Computed values

DFT-r2SCAN predicts that the (10-11) surface of Co4Cu (space group R-3m) (8.5 Å film) has a magnetic moment per atom of 1.49 Bohr magnetons per atom.
DFT-HSE06 predicts that FeNi<sub>4</sub>Al (100) (space group C2/m) (11.4 Å film) has a magnetic moment per atom of 0.97 Bohr magnetons per atom.